Computed values

With AM05, we obtain for Li3InGa in R3m (remark: doubtful: it includes the strain energy of another functional's geometry) an E_f of -0.30 eV atom⁻¹.
Calculations on RbKPtCl6 in No. 216 with DFT (PBEsol) yield an E_f of -1.29 eV atom⁻¹.
Calculations on K4ZnAsP in No. 160 with DFT (r2SCAN) yield an E_f of -0.56 eV atom⁻¹.
With SevenNet-l3i5 (machine-learned potential), we obtain for In2Ga2AlAs5 in No. 8 an E_f of -0.33 eV atom⁻¹.
Calculations on LaScTaNbO8 in No. 82 with DFT (PBEsol) yield an E_f of -3.19 eV atom⁻¹.
Calculations on In4AlGaP4As2 in No. 8 with revPBE+D3(BJ) yield an E_f of -0.24 eV atom⁻¹.
Calculations on Sr2Hf2Pb2Bi in No. 9 with MS2 (remark: doubtful: it includes the strain energy of another functional's geometry) yield an E_f of -0.26 eV atom⁻¹.
Calculations on a nanosheet of NbMoSe4 in No. 8 (1L nanosheet) with r2SCAN+rVV10 (remark: doubtful: it includes the strain energy of another functional's geometry) yield an E_f of -0.76 eV atom⁻¹.
Calculations on Rb2KF3 in No. 15 with DFT (r2SCAN) yield an E_f of -2.89 eV atom⁻¹.
Calculations on SiNb2N3 in P-3m1 with PET-OMAD-S (machine-learned potential) yield an E_f of -0.92 eV atom⁻¹.
Calculations on HfZrSSe3 in No. 12 with r2SCAN+D3(BJ) yield an E_f of -1.65 eV atom⁻¹.
Calculations on Zn4Si3GeN8 in No. 1 with MACE-MPA-0 (machine-learned potential) yield an E_f of -0.69 eV atom⁻¹.
With PET-MAD-S 1.6 (machine-learned potential), we obtain for TaNbW12 in No. 65 an E_f of -0.03 eV atom⁻¹.
With MACE-MPA-0 (machine-learned potential), we obtain for MgSnSSe in No. 160 an E_f of -0.83 eV atom⁻¹.
Calculations on In3Ga2N2As3 in No. 8 with MACE-MPA-0 (machine-learned potential) yield an E_f of -0.09 eV atom⁻¹.
With PET-MAD-S 1.6 (machine-learned potential), we obtain for GaAl3As4 in Pm an E_f of -0.56 eV atom⁻¹.
Calculations on In3AsP2 in P4mm with DFT (r2SCAN) (remark: doubtful: it includes the strain energy of another functional's geometry) yield an E_f of -0.08 eV atom⁻¹.
Calculations on thenardite (sodium sulfate) in No. 70 with DFT (r2SCAN) yield an E_f of -1.97 eV atom⁻¹. When it is measured, the formation enthalpy is -2.0499 eV/atom (298 K).
Calculations on HfTiSi2Ge2 in No. 3 with MS2 (remark: doubtful: it includes the strain energy of another functional's geometry) yield an E_f of -0.45 eV atom⁻¹.
With DFT (PBEsol), we obtain for BaFe2PAs in I4mm an E_f of -0.77 eV atom⁻¹.
With rSCAN, we obtain for HfSbCl in P3m1 (remark: doubtful: it includes the strain energy of another functional's geometry) an E_f of -0.92 eV atom⁻¹.
With DFT (PBEsol), we obtain for PbZnSSe in No. 156 (remark: doubtful: it includes the strain energy of another functional's geometry) an E_f of -0.47 eV atom⁻¹.
Calculations on Tl9SbAs2S9 in No. 156 with MACE-MPA-0 (machine-learned potential) yield an E_f of -0.33 eV atom⁻¹.
Calculations on Y2LuScTa4O16 in No. 5 with DFT-LDA yield an E_f of -3.63 eV atom⁻¹.